1. elpasolite-type (NH4)2NaGaF6: HSE06 electronic permittivity 2.03, refractive index 1.43, birefringence 0.000, reflectance below the gap 0.031, electronic polarisability 9.27 Å³ per formula unit
2. Zr3Ni4Sb2As2 (I-42m, #121): r2SCAN (remark: signs depend on the cell's orientation) piezoelectric strain coefficient (d14) 1.3 pC/N, piezoelectric strain coefficient (d36) 2.3 pC/N
3. Pb2SnO4 (lead-tin yellow type I) (P42/mbc, #135): r2SCAN highest polar longitudinal frequency 602 cm-1
4. Zn2FeCr3O8 (R-3m): r2SCAN+U (remark: without LO-TO splitting) top optical phonon 681 cm-1